PET-OMat-S (machine-learned potential) run on PbSiGe2 (P3m1) finished: formation energy = 0.24 eV per atom